- Al(NMe2)3 adsorbed on hydroxylated anatase TiO2(001), with 4.7 terminal OH per nm², intact molecule, surface coverage 0.78 nm^-2: r2SCAN+rVV10 (remark: the real surface's reconstruction is left out; at best metastable, as a reacted form is lower in r2SCAN+rVV10) shortest bond from adsorbate N to surface Ti 2.29 Å, shortest bond from adsorbate Al to surface O 1.84 Å, shortest hydrogen bond (O-H···N, from the surface's H to the acceptor) 1.66 Å, largest change in Al-N bond length on adsorption 0.143 Å, largest change in C-N bond length on adsorption 0.036 Å, largest change in C-H bond length on adsorption -0.010 Å